Within WC, orthorhombic La3Cu (Pnma) is found to have a density of states within about 0.4 eV of the Fermi level of 1.330 states/eV per atom.